Simulation summary

Crystal	Symmetry	Theory	R(450 nm) [%]	R(550 nm) [%]	R(633 nm) [%]	R(650 nm) [%]
barium iridium arsenide BaIrAs	P2₁3	r2SCAN+rVV10	44	47	40	39
intermetallic RuRhInSn	Pmmm	r²SCAN	43	49	50	50